When a Pca2_1 ZrO2 (101) slab in vacuum (8 cation layers) (c is the polar axis, O adatoms bound as peroxide, 1 per 37 Å² on each surface) is calculated with HSE06 on r2SCAN+rVV10 geometries (remark: this method missed its lab check; it may have no barrier to the lower form; only metastable; the k-mesh can miss a band edge), the ionization energy from the bulk VBM at the positive polar surface is 6.47 eV and the ionization energy from the bulk VBM at the negative polar surface is 9.56 eV. We ran r2SCAN+rVV10 on an unsupported (001) nanosheet comprising 6 cationic layers of t-HfO2 (P42/nmc) (Miller indices referred to a 3.6 × 3.6 × 5.2 Å cell, 1 HCl adsorbed per 25 Å² surface cell on each side) (remark: not checked against measurements; the film left that phase as it relaxed, and what it became depends on the search; sensitive to the arrangement of H; the k-mesh can miss a band edge) and found that its IP (average of both sides) is 7.76 eV and its mean electron affinity of the two faces is 3.61 eV. We ran one-shot HSE06 on r2SCAN+rVV10 orbitals and geometries on a Pca2_1 Hf0.5Zr0.5O2 (111) slab in vacuum (6 cation layers) (polar axis c, Hf and Zr in alternate planes, with 1 × (OH⁻ added on the positive face and H⁺ added on the negative face), doped with 1 Si for Hf per 45 Å² cell, dopants in the outermost cation layer at the polarization's negative face) (remark: not checked against measurements; includes a lasting rearrangement of the host; sensitive to the arrangement of H; the k-mesh can miss a band edge) and found that its ionization energy I at the face with positive polarization charge is 7.34 eV, its ionization energy of the negative polar surface is 7.60 eV, its electron affinity (EA) on the face with positive polarisation charge is 2.28 eV, its EA (negative polar face) is 2.54 eV and its theoretical band gap E_g (counting any surface states) is 5.06 eV. When a free-standing (101) film of 8 cation layers cut from polar orthorhombic (Pca21) Hf0.5Zr0.5O2 (polar axis c, Hf and Zr in alternate planes, with 1 × (3 O replaced by 2 N) on each face per 37 Å² cell, faces named by its polarization as cut) is calculated with one-shot HSE06 on r2SCAN+rVV10 orbitals and geometries (remark: not checked against measurements; the film left that phase as it relaxed, and what it became depends on the search; the k-mesh can miss a band edge), the ionization energy I at the face with positive polarization charge is 6.00 eV, the ionization energy of the negative polar surface is 5.93 eV, the electron affinity (EA) on the face with positive polarisation charge is 1.20 eV, the EA (negative polar face) is 1.13 eV and the theoretical band gap E_g (counting any surface states) is 4.80 eV. We ran r2SCAN+rVV10 on an antipolar Pbca ZrO2 (001) slab in vacuum (6 cation layers) (indexed on a 10.1 × 5.3 × 5.1 Å cell, bare, doped with 1 Al for Zr and 1 interstitial H per 53 Å² cell, dopants in the middle layers) (remark: not checked against measurements; includes a lasting rearrangement of the host; the k-mesh can miss a band edge) and found that its ionisation energy on the higher-vacuum-level side is 7.70 eV, its ionisation potential referenced to the lower of the two faces' vacuum levels is 6.63 eV, its electron affinity (E_vac − E_C), higher-E_vac face is 4.18 eV, its electron affinity χ at the face with the lower vacuum level is 3.11 eV and its theoretical band gap E_g (counting any surface states) is 3.51 eV. When a free-standing (-111) slab of monoclinic (P21/c) ZrO2 with 6 cation layers (p(2×1), clean surfaces, 1 Si on Zr sites per 89 Å², dopants one cation layer below the surface) is calculated with one-shot HSE06 on r2SCAN+rVV10 orbitals and geometries (remark: not checked against measurements; the k-mesh can miss a band edge), the ionization energy (IE) on the side nearer the dopant atoms is 7.54 eV, the far-side ionization potential (IP) is 7.60 eV, the electron affinity (E_vac − E_C), near-dopant face is 2.45 eV, the electron affinity of the far surface is 2.51 eV and the theoretical band gap E_g (counting any surface states) is 5.09 eV. We ran r2SCAN+rVV10 on an isolated Al2O3(001) slab of 4 cation layers built from the θ phase (C2/m) (indices based on a 11.8 × 2.9 × 5.6 Å unit cell, bare surfaces) (remark: not checked against measurements; it may have no barrier to the lower form; only metastable; the k-mesh can miss a band edge) and found that its ionisation energy on the higher-vacuum-level side is 8.61 eV, its ionisation potential referenced to the lower of the two faces' vacuum levels is 6.23 eV, its electron affinity (E_vac − E_C), higher-E_vac face is 5.62 eV, its electron affinity χ at the face with the lower vacuum level is 3.24 eV and its theoretical band gap E_g (counting any surface states) is 2.99 eV. When a free-standing (101) film of 6 cation layers cut from tetragonal (P42/nmc) ZrO2 (indexed on a 3.6 × 3.6 × 5.2 Å cell, bare, doped with 2 Dy for Zr and 1 O vacancy per 45 Å² cell, dopants in the second cation layer) is calculated with one-shot HSE06 on r2SCAN+rVV10 orbitals and geometries (remark: not checked against measurements; the k-mesh can miss a band edge; 4f levels left out), the ionization energy (IE) on the side nearer the dopant atoms is 6.86 eV, the far-side ionization potential (IP) is 7.88 eV, the electron affinity (E_vac − E_C), near-dopant face is 1.49 eV, the electron affinity of the far surface is 2.51 eV and the theoretical band gap E_g (counting any surface states) is 5.37 eV. We ran one-shot HSE06 on r2SCAN+rVV10 orbitals and geometries on a free-standing (-111) slab of monoclinic (P21/c) ZrO2 with 6 cation layers (bare film, 1 Zr replaced by La and 1 O replaced by F per 44 Å², dopants one cation layer below the surface) (remark: not checked against measurements; the k-mesh can miss a band edge) and found that its ionization energy (IE) on the side nearer the dopant atoms is 7.78 eV, its far-side ionization potential (IP) is 7.28 eV, its electron affinity (E_vac − E_C), near-dopant face is 2.96 eV, its electron affinity of the far surface is 2.46 eV and its theoretical band gap E_g (counting any surface states) is 4.82 eV. We ran one-shot HSE06 on r2SCAN+rVV10 orbitals and geometries on a free-standing (111) slab of monoclinic (P21/c) HfO2 with 6 cation layers (adsorbate-free, 2 La substituted for Hf and 1 O removed per 49 Å² cell, La at the film center) (remark: not checked against measurements; the k-mesh can miss a band edge) and found that its ionisation energy on the higher-vacuum-level side is 7.94 eV, its ionisation potential referenced to the lower of the two faces' vacuum levels is 7.83 eV, its electron affinity (E_vac − E_C), higher-E_vac face is 2.26 eV, its electron affinity χ at the face with the lower vacuum level is 2.15 eV and its theoretical band gap E_g (counting any surface states) is 5.68 eV. We ran r2SCAN+rVV10 on a free-standing (-111) slab of monoclinic (P21/c) Hf0.5Zr0.5O2 with 6 cation layers (alternating Hf and Zr layers, bare, 1 Ca and 1 V_O per 44 Å² cell with Ca substituted for Hf, dopants in the outermost cation layer) (remark: not checked against measurements; the k-mesh can miss a band edge) and found that its ionization energy (IE) on the side nearer the dopant atoms is 5.98 eV, its far-side ionization potential (IP) is 6.83 eV, its electron affinity (E_vac − E_C), near-dopant face is 2.04 eV, its electron affinity of the far surface is 2.89 eV and its theoretical band gap E_g (counting any surface states) is 3.94 eV. We ran one-shot HSE06 on r2SCAN+rVV10 orbitals and geometries on the 6-cation-layer rutile (P42/mnm) GeO2(101) slab in vacuum ((2×1) surface cell of 46 Å², 6 H2O adsorbed per side) (remark: this method missed its lab check; some molecules are loosely bound and turn easily; sensitive to the arrangement of H; the k-mesh can miss a band edge) and found that its bulk-referenced ionization potential (average of the two surfaces) is 7.17 eV.